BAlN2 [#115] was studied in DFT-PBEsol, where its lowest optical phonon at the zone centre (negative if imaginary) equals 423.4 cm⁻¹, its mean electronic relative permittivity equals 4.864, its long-wavelength refractive index (mean over directions) equals 2.205 and its birefringence (extraordinary less ordinary index) equals 0.007.

Within DFT-PBE, W2MoO9 [#65] (-1% biaxial strain parallel to (010)) is found to have a volume of 15 Å³ per atom.

ordered In0.5Ga0.5P0.5Sb0.5 [#160] was studied in DFT-PBE, where its formation energy equals -0.2 eV per atom.

Within DFT-r2SCAN, FePt3 [P4/mmm] (at 6 GPa) is found to have a net magnetic moment of 0.0 μB per atom. Experiment gives FePt3 (disordered, Fm-3m) at ambient pressure a saturation moment per atom of 1 μB (disordered by plastic deformation, 24.9 at.% Fe).

Within PET-OMAD-S (machine-learned potential), Ga2AlP3 [#44] ([001], [100] shear strain component = +2.25%) is found to have an energy relative to the unstrained cell of 1.842 meV/atom and a shear stress of 1.296 GPa.

Within EAM (force field), Fe3CoPt3 [Cm] is found to have a shear modulus (Hill average) of 35.21 GPa, a Young's modulus (Hill average) of 98.24 GPa, a Poisson's ratio (Hill average) of 0.395, a longitudinal speed of sound in a polycrystal of 3.621 km/s, a transverse speed of sound in a polycrystal of 1.508 km/s and an elastic Debye temperature of 219.2 K.

Within PET-OMat-S (machine-learned potential), Ag3Cu3Sn2 [R-3m] is found to have a formation energy of 0.1 eV per atom.

Within DFT-r2SCAN, CsCl-type TmCd [Pm-3m] is found to have a net magnetic moment of 0.8 μB per atom.